Re impurity at the (10-12) symmetric tilt boundary with [1-210] tilt axis in hexagonal close-packed Ru, energetically preferred site, 0.69 nm² of boundary area per solute atom by r2SCAN meta-GGA => shortest Re-Ru distance from the solute 2.60 Å, Bader charge of the Re solute 0.34 e, Voronoi volume of the Re solute 13.6 Å³
isolated neutral H–Hf atom pair, pair energy minus the sum of the isolated-atom energies, lowest state found by scalar-relativistic Hartree-Fock (remark: not checked against measurements; lacks spin-orbit coupling, which matters here) => interaction energy (1 Å apart) 10.28 eV, interaction energy (1.1 Å apart) 6.117 eV, interaction energy (1.2 Å apart) 3.279 eV, interaction energy (1.3 Å apart) 1.325 eV, interaction energy (1.4 Å apart) -0.042 eV
O vacancy near the interface of SiO2 on the (0001) and (000-1) faces of 4H-SiC, 3.1 Å into the amorphous SiO2 from interface 1, the Si face, (0001), of 4H-SiC against SiO2, total charge 0, reaction: Si-Si + H2O → Si-OH + H-Si by r2SCAN meta-GGA (remark: one path at one site in one model; a route with other bond changes is lower; more than one step, with one saddle converged; not checked against measurements) => energy of the transition state relative to the neutral site alone and H2O in the gas 2.86 eV
clean GaP(110), reaction AsH3(g) → AsH2* + H* (dissociative adsorption; AsH2 goes to the Ga atom and H to the P atom) at two bonded surface atoms (bare Ga and bare P), 1.25 nm² cell by r²SCAN+rVV10 => change in the cell's outward dipole (at the transition state, from the surface before the step) 0.21 e Å, change in the cell's outward dipole (with the products adsorbed, from the surface before the step) -0.04 e Å
the aqueous equilibrium [Zr(OH)4(H2O)2] + C3H4O4 ⇌ [Zr(C3H2O4)(OH)2(H2O)3] + H2O, ligand, in any protonation state: malonate by ωB97M-V/SMD//B3LYP-D4 with no outer waters (remark: not checked against measurements, and ωB97M-V/SMD's mean absolute error on binding constants is 8.1 log units) => log10 of the equilibrium constant at 25 °C 8.9, standard Gibbs energy of reaction at 25 °C -51.0 kJ/mol
Al4 Ca1 (I4/mmm, No. 139), Ca-rich by 0.2 at.% by PBEsol + dilute-defect thermodynamics (remark: the same calculation in r2SCAN missed its lab check on diffusion in compounds; a lower path may exist) => effective activation energy at 300 °C of diffusion by the Ca interstitial, formation plus migration (along c) 3.40 eV
amorphous InGaZnO4 (cooled at 3 K/ps), O atom (bonded to 2 In, 1 Ga and 1 Zn; to 1 In, 1 Ga and 1 Zn without the defect; 3.10 Å from the defect) at an O vacancy (charge 0; the missing O was bonded to 1 In, 1 Ga and 2 Zn; nearest metals Zn at 1.7 Å, Ga at 1.8 Å, Zn at 2.3 Å, In at 2.4 Å and Zn at 2.9 Å) by LAK on r²SCAN geometries (remark: such values missed their lab check; a learned potential made the glass; the sign means little, as η is near 1) => quadrupole coupling C_Q of ¹⁷O 2.63 MHz
gaseous TaMe2, name: dimethyltantalum by CCSD(T)//ωB97X-D3(BJ) (remark: not checked against measurements; a ground state's spin is unsure) => anion vertical detachment energy 0.74 eV
amorphous form of In2O3, O atom (bonded to 4 In; 2.87 Å from the defect) at an O vacancy holding one H (charge +1; as H on metal; the missing O was bonded to 3 In; nearest metals In at 1.6 Å, In at 2.2 Å, In at 2.4 Å, In at 3.1 Å and In at 3.8 Å) by r2SCAN meta-GGA (remark: such values missed their lab check; a learned potential made the glass; includes a lasting rearrangement of the glass) => quadrupole coupling C_Q of ¹⁷O 1.03 MHz, field-gradient asymmetry η 0.43
Si–O bond cleavage in Si(OSiH3)2(OH)-OH (a cluster model of SiO2) by HF together with H3O⁺ in aqueous solution, 3 more waters included explicitly, 1 mol dm⁻³ etchant with its components already associated, proceeds associatively by ωB97M-V/C-PCM//B3LYP-D4 (remark: this method missed its lab check; the change with temperature is unreliable) => log10 of the Eyring rate per bond in s⁻¹ (80 °C, 1 mol/L of preassociated etchant) -0.5
Mo((CH3)3CN) adsorbed on Si-terminated hexagonal MoSi2(10-11) by optB88-vdW//rev-vdW-DF2 (remark: the same calculation in rev-vdW-DF2 missed its lab check) => formation energy (against Mo(s), CH4(g), NH3(g) and H2(g)) 2.15 eV
the gas-phase addition OsO4 + CH4 → OsO2(CH3O)(OH) by ωB97X-D3(BJ) => H-C distance (broken bond, in the product) 3.47 Å, H-C Mayer bond order (broken bond, in the product) 0.00, H-O distance (new bond in the product) 0.98 Å, H-O Mayer bond order (new bond in the product) 0.95, C-O distance (new bond in the product) 1.43 Å, C-O Mayer bond order (new bond in the product) 0.91
α-cristobalite SiO2(101) surface with 4.9 OCH3 groups per nm², surface C atom (bonded to 3 H and O; level with the surface's top heavy atom; one of 8 alike) by HSE06 ΔSCF on r²SCAN+rVV10 geometries (remark: its lab check passed, but had no case like this) => core-level C 1s binding energy (from the vacuum level, calibrated to one measured line) 291.14 eV
freestanding (100)-oriented antipolar Pbca HfO2 thin film with a thickness of 3 cation layers, 10.0 x 5.2 x 5.0 Å reference cell for hkl, uncovered surfaces by PBEsol on r²SCAN+rVV10 geometries (remark: not checked against measurements; it may have no barrier to the lower form; only metastable) => surface energy (mean of both faces) 2.26 J/m2, energy relative to the bulk monoclinic (P21/c) phase 1279.3 meV per cation, magnitude of the difference between its faces' vacuum levels 0.23 eV
wurtzite GaN (P6_3mc, No. 186), W_i defect, at the global minimum of its migration energy profile by HSE06 hybrid DFT (remark: a rival form or path lies close; not checked against measurements) => relaxation volume (charge +2, Fermi level at the valence band top) 23.0 Å³, relaxation volume (charge +2, Fermi level at the conduction band bottom) 35.2 Å³
antiparallel bilayer of GaSe in AbbA CbbC stacking, registry given bottom first, anions in caps by optB86b-vdW (remark: not checked against measurements; sensitive to the choice of valence shells) => energy relative to AbbA BaaB stacking -2.62 meV per unit cell, interlayer spacing between the facing atomic planes 3.187 Å